PBEsol on HSE06 geometries gives a Si dangling bond (backed by three Si) (charge +1; 1.3 Å into the Si from the Si/SiO2 interface at the channel's upper face; nearest its centre are Si at 0.0 Å, Si at 2.3 Å and Si at 2.3 Å) in a stack of HfO2 on Si(001) with a nitrided SiO2 interfacial layer (remark: atoms' shifts narrowly missed their lab check; one small model of the interface) a defect-induced Si 2p BE shift without final-state effects (one atom 3.7 Å from the defect center, higher signed value of the 2 site types there) of 0.25 eV, an initial-state Si 2p BE with the defect minus that without it, for one atom 3.8 Å from the defect center of 0.29 eV, an initial-state Si 2p BE with the defect minus that without it, for one atom 4.0 Å from the defect center of 0.36 eV and a defect-induced Si 2p BE shift without final-state effects (mean of 2 atoms 4.1 Å from the defect center) of 0.24 eV.